crystal; case; method; remark; potential energy V (zero for the slab at rest with the projectile far away) [eV]
F-terminated Si(100)-(2×1) (one F per dimer atom); one impact of a neutral 25 eV H atom, incident along the normal, aimed at a point 0.1 Å from the highest Si atom, on a line that passes 0.59 Å from F 1.5 Å above the top and 0.10 Å from Si at the top, slab at 0 K, at the moment of the greatest force on the projectile; PBEsol on r²SCAN geometries; "not checked against measurements; the pseudopotentials make the closest collision's repulsion too low; one trajectory, not a mean"; 18.42